First-principles data

V3GeC2 (space group No. 194) by DFT (r2SCAN) => net magnetization 0.0 μB per atom
Ti12SnSb3 (space group No. 47) by DFT (r2SCAN) => net magnetization 0.7 μB per atom
orthorhombic LuGaO3 by r²SCAN+U => net magnetization 0.0 μB per atom
BiIn4Te3 (space group No. 139) by r²SCAN+rVV10 => net magnetization 0.0 μB per atom
Hf3Se (space group Cmcm) by r²SCAN+rVV10 => net magnetization 0.0 μB per atom
K2Pd2Sn (space group No. 164) by DFT (r2SCAN) => net magnetization 0.0 μB per atom
CaHgO2 (space group No. 166) by r²SCAN+rVV10 => net magnetization 0.0 μB per atom
PbZn16Ti7O32 (space group No. 12) by r²SCANh => net magnetization 0.0 μB per atom
Ti3GeO8 (space group Cmmm) by r²SCAN+rVV10 => net magnetization 0.0 μB per atom
Mg3ZnTe4 (space group No. 121) by hybrid DFT (HSE06) => net magnetization 0.0 μB per atom
AlGeTe3 (space group P-31m) by HSE06+D3 => net magnetization 0.0 μB per atom
TlMoF4 (space group C2/c) by r²SCAN+U => net magnetization 0.0 μB per atom
CuAsTe (space group Pnma) by DFT (r2SCAN) => net magnetization 0.0 μB per atom
Rb3TlAu6Se5 (space group No. 190) by r²SCAN+rVV10 => net magnetization 0.0 μB per atom
TbCu4Ag (space group F-43m) by DFT (r2SCAN) (remark: 4f moments left out) => net magnetization 0.0 μB per atom
beta-Al2Te3 by r²SCAN+rVV10 => net magnetization 0.0 μB per atom
Hf2CuSb3 (space group No. 115) by DFT (r2SCAN) => net magnetization 0.0 μB per atom
V2InC (space group P63/mmc) by DFT (r2SCAN) => net magnetization 0.0 μB per atom
Hf10Ga3Sb3 (space group No. 189) by DFT (r2SCAN) => net magnetization 0.0 μB per atom
Li12PtPa3Se16 (space group No. 5) by DFT (r2SCAN) (remark: the magnetic order is undecided) => net magnetization 0.0 μB per atom
BiTa3O9 (space group No. 11) by hybrid DFT (HSE06) => net magnetization 0.0 μB per atom
MnAs3 (space group Im-3) by DFT (r2SCAN) => net magnetization 0.0 μB per atom
Nb5Mo4 (space group No. 139) by DFT (r2SCAN) => net magnetization 0.0 μB per atom
BaInSb (space group No. 156) by r²SCAN+rVV10 => net magnetization 0.0 μB per atom